Computed values

Calculations on a neutral Se-site vacancy (next to 3 Cu and 1 Pd) in PdCu2Se4 [Imma, #74] (28 atoms per supercell, pure elements as reference) with r²SCAN yield a formation energy of 0.82 eV.
Calculations on a neutral native N interstitial in La3Ni2N3P2 [I4/mmm, #139] (calculated in a cell of 50 atoms) with SG4 yield a density of states within about 0.4 eV of the Fermi level of 0.325 states/eV per atom.
Calculations on a neutral O interstitial in UCdO4 [Cmmm] (24-atom cell, from the pure elements) with r²SCAN yield a formation energy of 1.14 eV.
Calculations on the (10-10) surface of ZrCoC [P-62m] (20.6 Å film) with r²SCAN yield a surface energy of 2.29 J/m².